r2SCAN+rVV10 gives NbNiGe [No. 186] a volume of 14.3 Å³ per atom.
mBEEF predicts that NaCa2PO [No. 123] has a volume of 19.1 Å³ per atom.